Crystal  Space group  Theory  Result
Ca2ScSbO6  Fm-3m  Hartree-Fock  calculated band gap 14.24 eV
CsRbOsO4  I-4  LDA  elastic Debye temperature 82.44 K